- Mo (110), bare, triethylaluminium adsorbed, surface cell area 1.12 nm²: r2SCAN+rVV10 closest Al···Mo contact, Al of the molecule to Mo of the surface 2.69 Å